r2SCAN+rVV10 gives an O atom (in H2IO3Si; bonded to 2 O) of the adsorbed product of the step O-SiH2I* + O3 → O-SiHI(OOOH)* (earlier: SiH2I2 binds at O-H and loses I as HI) on SiO₂(101) (α-cristobalite, single SiOH: 4.9 nm⁻²) (surface concentration Γ = 0.61 nm⁻²) (remark: the product may have lower forms) a length of the shortest oxygen–oxygen bond of 1.41 Å, a max. O-O bond distance of 1.46 Å and a height along the surface normal, measured from the adsorbate-free slab's topmost heavy atom of 2.3 Å.